Simulation summary

bare TiN (100) substrate, O atom (bonded to C, and to Ti of the surface; O-C 1.18 Å, O-surface Ti 2.25 Å; one of 2 alike) of intact adsorbed tricarbonyl(1,3-cyclohexadiene)ruthenium, adsorption density 0.86 nm⁻²; PBEsol ΔSCF on r²SCAN+rVV10 geometries (remark: not checked against measurements); core-level O 1s binding-energy shift (relative to O bonded to C in gaseous Ru(chd)(CO)3, after adding the adsorbate-free surface's work function): -2.97 eV
Ti-doped monoclinic HfO2 (P21/c) with 6.25% of cation sites substituted, epitaxial constraint: polar phase (111), biaxial strain -3%, orientation of lowest energy for this phase, 1 SQS, Hf30Ti2O64; DFT (PBEsol) (remark: not checked against measurements; the monoclinic phase is strongly distorted); minimum pseudocubic lattice parameter: 4.997 angstrom; intermediate edge length of the pseudocubic cell: 5.112 angstrom; long-axis lattice parameter of the pseudocubic cell: 5.317 angstrom